## CoIn8 (P-62m, No. 189), (10-10) slab, thickness t = 20.2 Å
HSE06 results
remark: doubtful: it includes the strain energy of another functional's geometry
surface energy: 0.5 J/m^2

## Sc2ZrAl6 (P6/mmm, No. 191), (10-10) slab, thickness t = 6.6 Å
r2SCAN+rVV10 results
surface energy: 1.5 J/m^2

## Gd3CuO6 (P-1), (110) surface, 8.8 Å film
SevenNet-0+D3(BJ) (machine-learned potential) results
remark: doubtful: the cells may differ in a second way, such as a distortion that only some of them made, so their differences needn't come from the stated change
surface energy: 1.1 J/m^2

## trinickel silicide (I4/mmm, No. 139), (100) slab, thickness t = 3.5 Å
LDA results
remark: doubtful: it includes the strain energy of another functional's geometry
surface energy: 2.8 J/m^2